Simulation summary

| crystal | space group | case | method | remark | result |
|---|---|---|---|---|---|
| a parallel bilayer of GaSe-type AlSe on ZrS2 in AbC BccB stacking | - | sites lettered from the bottom, anions in capitals, strained to a common lattice | HSE06-D3(BJ) on r²SCAN+rVV10 geometries | not checked against measurements | potential step (top vacuum minus bottom vacuum) 31.0 mV |
| ordered Hf₀.₅Zr₀.₅O₂ | Pc | Mn_{Hf} center, polar orthorhombic phase, Hf and Zr in alternate (001) planes, charge -2, spin 5/2, about C1 symmetry, nucleus: Hf with 7 O at 2.05 to 2.28 Å, 3.69 Å from the atom with the most spin | PBEsol on HSE06 geometries | hardly checked against measurements for such a metal; the isotropic part lacks core polarization | isotropic hyperfine coupling constant of ¹⁷⁷Hf 0.93 MHz; ¹⁷⁷Hf anisotropic hyperfine parameter b (A∥ = a + 2b) 0.11 MHz |
| Si_Hf–V_O pair at the 180° domain wall lying in the (010) plane of the polar o-phase (Pca2₁) of HfO₂ | - | same tetragonal distortion in both domains, no polar-layer offset, q = 0, complex at nonpolar parent coordinates (0, 0, 0) and (0.25, -0.25, 0.25), 3-coordinate O site, 53 Å² of DW per complex, DW motion without O leaving its cation tetrahedron | PBEsol on r²SCAN+rVV10 geometries | not checked against measurements; the defect partly reverses its neighbours; the wall slides freely from some places; only estimated from the clean wall's barrier | overall DW propagation barrier across the defect site (easier direction) 1.030 eV; overall barrier to wall passage through the defect, higher-barrier direction 1.420 eV |
| amorphous InGaZnO₄ surface with 6.9 OH groups per nm² | - | gain peak (mostly the antisymmetric deformation of CH3 bonded to C) in the infrared difference spectrum (after less before, reacting groups only, field normal to the surface, 20 cm-1 line width) of the step O-H* + Si(OEt)4 → O-Si(OEt)3* + EtOH, simulation cell of 1.2 nm² | r²SCAN+rVV10 | such values missed their lab check in r2SCAN+rVV10; one small patch, and a learned potential made the glass; the product may have lower forms | ω_harm 1471 cm-1 |
| gaseous ZnEt(OSiMe3) | - | name: ethyl(trimethylsiloxo)zinc | G0W0@ωB97X-D3(BJ)//ωB97X-D3(BJ) | not checked against measurements | E_B of occupied level 2 (numbered from the HOMO, degenerate levels grouped) 10.4 eV; E_B of occupied level 3 (numbered from the HOMO, degenerate levels grouped) 11.7 eV; E_B of occupied level 4 (numbered from the HOMO, degenerate levels grouped) 12.6 eV; E_B of occupied level 5 (numbered from the HOMO, degenerate levels grouped) 12.7 eV; E_B of occupied level 6 (numbered from the HOMO, degenerate levels grouped) 13.0 eV; E_B of occupied level 7 (numbered from the HOMO, degenerate levels grouped) 13.4 eV |
| amorphous In-Ga-Zn-O (In:Ga:Zn = 2:1:2) | - | O atom (bonded to 1 In, 1 Ga and 2 Zn at 1.91 to 2.24 Å), pristine, quenched model 7 | r²SCAN | such values missed their lab check; a learned potential made the glass | ¹⁷O NMR quadrupolar coupling parameter C_Q 2.22 MHz; EFG tensor asymmetry 0.82 |
| Al–O bond cleavage in the Al silicate cluster model [Al(OH)₃-OSi(OH)₃]⁻ by HF₂⁻ in aqueous solution | - | explicit solvation by 3 extra H2O, etchant conc. 1 M, alternate mechanism to the lowest found, via initial addition of the new ligand to the metal | ωB97M-V/SMD//B3LYP-D4 | this method missed its lab check; continuum solvation is poor at so high a charge; the metal has fewer neighbors than in many solids, so may react far more easily than its film; the metal may hold too few waters; ωB97M-V's barriers on metals are below measured ones; forms with a further bridge, which can be much lower, were left out | Gibbs free energy of activation ΔG‡ at 25 °C for the greatest climb from the reactants or any previously reached minimum 52.0 kJ/mol |
| AlNi | Pm3̄m | strained along the (110) plane normal, no lateral cell relaxation | PBEsol | not checked against measurements; in r2SCAN an instability sets in before the peak | σ_ideal (uniaxial strain, first true-stress peak) 28.9 GPa; critical engineering strain ε_c at peak tensile stress 21 % |